crystal	space group	case	functional	remark	result	experiment
Ge2 Pt3 Si1 Ti3(100)	Imm2	8.3 Å thick layer	MACE-MPA-0 (machine-learned potential)	-	E_surf 1.68 J/m²	-
Li2O	Fm-3m	Re substituting for Li, 1 in 32	HSE	doubtful	theoretical largest gap near EF 1.991 eV	undoped Li2O (Fm-3m): band gap 8.0 eV (single crystal)